First-principles data

ωB97X-D3(BJ) run on gaseous AlMe3(NHMe2)⁺, doublet, cation of: (dimethylamine)trimethylaluminium finished: largest C-Al-N angle = 110 degrees